DFT results

1. orthorhombic Hf0.5Zr0.5O2(100) on amorphous SiO2, Zr atom (bonded to 6 O at 2.13 to 2.74 Å; 1.7 Å from the defect's centre; 3.8 Å into the orthorhombic Hf0.5Zr0.5O2 from the interface) at an O vacancy (charge -2; 3.0 Å into the orthorhombic Hf0.5Zr0.5O2 from the interface) in a stack: PBEsol ΔSCF on HSE06 geometries (remark: atoms' shifts narrowly missed their lab check; one small model of the interface; the alloy is an ordered stand-in) zirconium 3d binding-energy shift relative to the mean line inside defect-free orthorhombic Hf0.5Zr0.5O2 -1.88 eV, initial-state part of the Zr 3d shift relative to the mean line inside the orthorhombic Hf0.5Zr0.5O2 without the defect -0.92 eV, final-state contribution to the Zr 3d core-level shift relative to the average line inside defect-free orthorhombic Hf0.5Zr0.5O2 -0.96 eV